DFT results

* amorphous SiO2 with 4.1 OH/nm², reaction O-H* + Hf(NMe2)4 → O-Hf(NMe2)3* + HNMe2 (Hf(NMe2)4 = tetrakis(dimethylamido)hafnium) at a full inhibitor layer of butylphosphonic acid (bound by BuPO3H2 + OH* → PC4H10O3* + H2O; 3.4 per nm²), less one molecule per cell,, 1.45 nm² cell: optB88-vdW//r2SCAN+rVV10 (remark: not checked against measurements; one patch of a glass that a learned potential made; the separated products may be too high; the slab has a lower form) reaction energy (from the separated reactants to the separated products) -1.20 eV
* 4H-SiC, vanadium substituting for silicon, on the 2a site with 4 C neighbours at a mean 1.88 Å: DD-RSH-CAM (remark: this method missed its lab check on levels) zero phonon line (hole capture at charge -1) 1.79 eV, relaxation energy (hole capture at charge -1) 0.42 eV, mean phonon energy (hole capture at charge -1) 92 meV, lower bound on the Huang Rhys factor (hole capture at charge -1) 4.5, classical barrier to nonradiative capture (hole capture at charge -1) 1.13 eV, emission peak if radiative (hole capture at charge -1) 1.37 eV
* initially bare bixbyite In2O3(111), after replacing 0.6 O per nm² by 2 Br each, 1.78 nm² cell: r2SCAN+rVV10 (remark: from a provisional projection) mean Br-In ICOHP (added Br bonded to 3 In) -2.47 eV, mean Br-In bond order ICOBI (added Br bonded to 3 In) 0.37
* pair of neutral H and Rh atoms in vacuum, lowest electronic state found: scalar-relativistic r2SCAN highest occupied orbital energy (0.25 Å apart) -3.38 eV, highest occupied orbital energy (0.3 Å apart) -4.81 eV, highest occupied orbital energy (0.35 Å apart) -4.82 eV, highest occupied orbital energy (0.4 Å apart) -4.84 eV, highest occupied orbital energy (0.45 Å apart) -4.86 eV, highest occupied orbital energy (0.5 Å apart) -4.89 eV
* gaseous CF2Br2, name: dibromodifluoromethane: PBE0-D3(BJ)//ωB97X-D3(BJ) (remark: not checked against measurements) adiabatic electron affinity 1.27 eV, anion vertical detachment energy 3.01 eV
* bare Cu(111) surface, tricarbonyl(trimethylenemethane)ruthenium adsorbed on a full inhibitor layer of benzenethiol (bound by PhSH → C6H5S* + ½ H2; 5.4 per nm²), 1.48 nm² cell, gas at 10 Pa: transition-state theory on rev-vdW-DF2//r2SCAN+rVV10 (remark: not checked against measurements; with estimated vibrations) log10 of the equilibrium fractional coverage by the intact molecule, ignoring reactions (250 °C) -10.9
* bare Cu(111) versus methylated amorphous SiO2 (a model of SiOCH), with 2.8 Si-CH3 and 1.4 OH per nm², initial uptake of triethylaluminium with no inhibitor, precursor at 10 Pa: transition-state theory on r2SCAN+rVV10 (no better than guessing on published processes) (remark: this method missed its lab check on sticking probabilities; first steps on ideal surfaces, not a film's selectivity; one patch of a glass that a learned potential made; the slab may have a lower form; this approach missed its lab check on selectivity; uptake on Cu(111) may be too high) log10 of the uptake rate on Cu(111) over that on SiOCH (150 °C) 0.0, log10 of the uptake rate on Cu(111) over that on SiOCH (250 °C) -0.1, log10 of the uptake rate on Cu(111) over that on SiOCH (350 °C) -0.3
* Y adatom on Al/Y-terminated D019 Al3Y(10-10), ideal cut, lowest-energy termination: r²SCAN (remark: not checked against measurements; uses lower magnetic states in which it wasn't relaxed) effective formation energy (against the bulk, stoichiometric crystal at 300 °C) 1.71 eV
* gas-phase dissociation GeH2Et⁻ → GeH2⁻ + C2H5: ωB97M-V//ωB97X-D3(BJ) (remark: not checked against measurements) dissociation energy at 0 K 2.39 eV
* bare Ti(0001) surface, etch step NF3(g) → 3 F (each on 3 Ti) + N (on 3 Ti) (NF3 breaking its N-F bond), 1.19 nm² cell: RPBE//r2SCAN+rVV10 (remark: not checked against measurements; its electronic state is in doubt; r2SCAN+rVV10's magnetism here may be an artefact) activation barrier (from the adsorbed state) 0.00 eV, transition-state energy (relative to the separated reactants) 0.14 eV, reverse barrier 15.75 eV, overall barrier (largest rise from any state to a later one) 0.14 eV
* CH3Br adsorbed on the (110) facet of Mo3Si with Si as the terminating layer: rev-vdW-DF2 (remark: this method missed its lab check) adsorption energy (negative if bound) -0.60 eV, formation energy (against CH4(g), HBr(g) and H2(g)) 0.16 eV
* GeH4 adsorbed on bare C54-TiSi2(001), coverage 0.64 per nm², intact: r2SCAN+rVV10 (remark: partly dissociated, with a bond stretched by over 18%; the thin slab distorts; the surface is metastable, as it has a lower form; at best metastable, as a reacted form is lower in r2SCAN+rVV10) shortest bond from adsorbate Ge to surface Ti 2.99 Å, shortest bond from adsorbate Ge to surface Si 2.68 Å, shortest bond from adsorbate H to surface Ti 1.88 Å, largest change in Ge-H bond length on adsorption 0.277 Å
* unimolecular decomposition NiI(NH2)⁻ → NH2 + NiI⁻ in vacuum: ωB97M-V//ωB97X-D3(BJ) (remark: not checked against measurements; a ground state's spin is unsure) dissociation energy at 0 K 3.66 eV
* MgO(100) at zero adsorbate coverage, ligand transfer O* + Hhfac → O-H* + hfac*, which hands hfac to a top Mg atom (originally bonded to 5 O), 1.41 nm² cell: rev-vdW-DF2//r2SCAN+rVV10 (remark: not checked against measurements) reaction energy (from the separated reactants to the product) -1.67 eV
* gaseous Mo(NH3), name: amminemolybdenum: PBE0-D3(BJ)//ωB97X-D3(BJ) (remark: not checked against measurements; a ground state's spin is unsure) vertical ionization energy 5.63 eV, adiabatic ionization energy 5.42 eV, vertical electron affinity 0.25 eV
* gas-phase reaction Zr(nPr)(OMe)3 → Zr(OMe)3 + nPr: a collision-limit estimate on PBE0-D3(BJ) (remark: not checked against measurements) log10 of an upper bound on the high-pressure rate constant in s⁻¹ (200 °C) -9.3, log10 of an upper bound on the high-pressure rate constant in s⁻¹ (300 °C) -4.1, log10 of an upper bound on the high-pressure rate constant in s⁻¹ (400 °C) -0.4
* gas-phase dissociative ionization e⁻ + Ni(C2Me2)(CO)2 → Ni(CO)2⁺ + MeC≡CMe + 2 e⁻, C2Me2: 2-butyne: PBE0-D3(BJ)//ωB97X-D3(BJ) (remark: not checked against measurements) thermochemical threshold energy at 0 K 9.11 eV
* [Cu(C5H7O2)(H2O)] in aqueous solution, distorted T-shaped, singlet, ligand bound by 2 carbonyl O; ligand, in any protonation state: acetylacetonate: ωB97M-V/SMD//B3LYP-D4 with no outer waters HOMO energy -8.045 eV, LUMO energy (may be a diffuse state) 0.625 eV, continuum solvation energy -63.6 kJ/mol, dipole moment 4.13 D
* amorphous In-Ga-Zn oxide (In:Ga:Zn = 2:2:1), O atom (neighbours Ga at 1.85 Å (which has 4 O), Ga at 1.91 Å (5 O), In at 2.27 Å (6 O)), defect-free, quenched sample 5: r2SCAN ΔSCF (remark: not checked against measurements; a learned potential made the glass) core-level O 1s binding-energy shift (relative to its element's mean in the defect-free film) 0.40 eV
* amorphous In-Ga-Zn-O (In:Ga:Zn = 2:1:1), O atom (bonded to 2 In and 1 Ga; 3.99 Å from the defect) at an O vacancy (charge +2; the missing O was bonded to 4 In; nearest metals In at 2.1 Å, In at 2.2 Å, In at 2.6 Å, In at 2.9 Å and In at 3.5 Å): r²SCAN (remark: such values missed their lab check; a learned potential made the glass) quadrupole coupling C_Q of ¹⁷O 3.46 MHz, field-gradient asymmetry η 0.49
* otherwise clean Si(001)-2×1 with one As atom substituted at the nearest equivalent top-layer site that is not bonded to the site, reaction H* + H* → H2(g) (recombinative desorption) at the two atoms of one dimer (Si-H and Si-H), 2.36 nm² cell: RPBE//r2SCAN+rVV10 (remark: r2SCAN+rVV10 missed its lab check on barriers) activation barrier 2.43 eV, reverse barrier (from the adsorbed products) 0.69 eV
* low-density amorphous InGaZnO4 (5.24 g/cm³), Ga atom (neighbours O at 1.83, 1.84 and 1.89 Å; H at 1.59 Å; nearest metal Zn at 3.09 Å; 1.59 Å from the defect) at an O vacancy holding one H (charge -1; as H on metal; the missing O was bonded to 2 In, 1 Ga and 1 Zn; nearest metals Zn at 1.8 Å, Ga at 1.9 Å, In at 2.0 Å, In at 2.6 Å and In at 3.8 Å): LAK on r2SCAN geometries (remark: such values missed their lab check; a learned potential made the glass; it may ionize in a larger cell; metals trap two of the electrons, and in HSE06 such forms are almost never as stable as charge +1) quadrupole coupling C_Q of ⁷¹Ga -15.6 MHz, field-gradient asymmetry η 0.89
* amorphous InGaO_x (In/Ga = 3/1), In atom (with a share of the trapped electrons; neighbours O at 2.15, 2.18, 2.19 and 2.20 Å; nearest metal In at 2.97 Å; 2.79 Å from the defect) at interstitial H (charge -1; as a hydroxyl; nearest metals In at 2.5 Å, In at 2.7 Å, In at 2.7 Å, In at 2.7 Å and In at 2.8 Å): LAK on r2SCAN geometries (remark: such values missed their lab check, which had only other elements; a learned potential made the glass; it may ionize in a larger cell; metals trap two of the electrons, and in HSE06 such forms are almost never as stable as charge +1) quadrupole coupling C_Q of ¹¹⁵In 257 MHz, field-gradient asymmetry η 0.22
* cubic Al3Sc (Pm-3m), S trapped at a vacancy of Sc, S next to 4 Al and 1 Sc, including the vacancy's formation, S taken from S2 gas, removed Sc referred to the pure element: PBEsol on rescaled r2SCAN geometries (remark: not checked against measurements) solution energy (without zero-point energy) 1.75 eV, solution energy (with zero-point energy from r2SCAN) 1.77 eV
* N2O adsorbed on bare Ta(110), coverage 0.81 per nm², intact: r2SCAN+rVV10 (remark: at best metastable, as a reacted form is lower in r2SCAN+rVV10) shortest bond from adsorbate N to surface Ta 2.06 Å, shortest bond from adsorbate O to surface Ta 2.13 Å, largest change in N-N bond length on adsorption 0.226 Å, largest change in N-O bond length on adsorption 0.210 Å
* HfF4(100), reaction Hf* + F* + CH3SH(g) → Hf(SCH3)* + HF(g) at a top Hf atom (originally bonded to 6 F), 1.52 nm² cell: rev-vdW-DF2//r2SCAN+rVV10 (remark: not checked against measurements) reaction energy of the ligand's uptake 0.57 eV
* gas-phase reaction Ru(EtCp)Et(CO)2 + H2 → Ru(EtCp)H(CO)2 + C2H6: ωB97M-V//PBE0-D3(BJ) (remark: not checked against measurements; oxidative addition wasn't searched) activation enthalpy at 298 K (one step, from separated reactants) 200.3 kJ/mol, Gibbs energy of activation at 298 K and 1 bar (one step, from separated reactants) 232 kJ/mol, Gibbs energy of activation at 500 K and 1 bar (one step, from separated reactants) 256 kJ/mol, Gibbs energy of activation at 700 K and 1 bar (one step, from separated reactants) 280 kJ/mol
* SiMe3(NMe2) adsorbed on AlN(0001), with NH2 on three in four of the top Al atoms and NH3 on the rest, coverage 1.00 per nm², intact: rev-vdW-DF2//r2SCAN+rVV10 (remark: not checked against measurements; the slab has an unscreened polarization field) adsorption energy (negative if bound) -0.55 eV
* Pb_i in amorphous SiO2, charge +1, Fermi level at mid-gap, mean over cells' lowest sites: HSE06 on r2SCAN geometries (remark: not checked against measurements; a learned potential made the glass) solution energy (against a free Pb atom) -1.21 eV
* Si(110) surface with each topmost Si atom bonded to one H atom, etch step (*Si)(*SiH)2SiH + H2O(g) + H2O(g) → (*Si)(*SiH)2Si(OH) + H2(g) + H2O(g) (H2O replacing H, with a second H2O as the proton's relay), 1.25 nm² cell: r2SCAN+rVV10 zero-point correction to the activation barrier (from the adsorbed state) -0.07 eV, zero-point correction to the transition-state energy (relative to the separated reactants) 0.05 eV, zero-point correction to the co-adsorption energy of both molecules before reaction 0.12 eV, zero-point correction to the reaction energy (from the separated reactants to the separated products) -0.14 eV
* a free-standing (-101) film of 8 cation layers cut from monoclinic (P21/c) ZrO2, with 3 × (O replaced by NH) on each face per 35 Å² cell: LDA on r2SCAN+rVV10 geometries (remark: not checked against measurements; sensitive to the arrangement of H) magnitude of the difference between its faces' vacuum levels 0.00 eV
* amorphous In-Ga-Zn-O (In:Ga:Zn = 4:1:1), Ga atom (neighbours O at 1.88, 1.91, 1.92 and 1.99 Å; H at 1.72 Å; nearest metal In at 3.05 Å; 1.72 Å from the defect) at an O vacancy holding two H (charge 0; as two H on metals; the missing O was bonded to 2 In, 1 Ga and 1 Zn; nearest metals Ga at 2.0 Å, In at 2.4 Å, Zn at 2.4 Å, In at 2.5 Å and In at 3.2 Å): r2SCAN ΔSCF (remark: not checked against measurements; a learned potential made the glass) core-level Ga 2p binding-energy shift (relative to its element's mean in the defect-free film) -0.15 eV